{"compound": "bare TiN(100)", "system": "reaction Mo(CO)6 → Mo(CO)5* + CO* at a full inhibitor layer of acetic acid (bound by AcOH → C2H3O2* + ½ H2; 5.6 per nm²), 1.78 nm² cell", "method": "r²SCAN+rVV10", "Bader partial charge on the reacting Ti atom in the transition-state structure [e]": 2.00, "Bader partial charge on the reacting Mo atom in the transition-state structure [e]": 1.38, "Bader partial charge on the reacting C atom in the transition-state structure [e]": 1.17}
{"compound": "bare TiC(100) slab", "system": "reaction Ru(EtCp)2 → C14H17Ru* + H* (by C-H scission; Ru(EtCp)2 = bis(ethylcyclopentadienyl)ruthenium) at a full inhibitor layer of butanethiol (bound by BuSH → C4H9S* + H*; 2.5 per nm²), less one molecule per cell,, 1.21 nm² surface unit cell", "method": "r²SCAN+rVV10", "remark": "an unconfirmed saddle", "Bader partial charge on the reacting Ti atom in the transition-state structure [e]": 1.75, "Bader partial charge on the reacting H atom in the transition-state structure [e]": -0.10}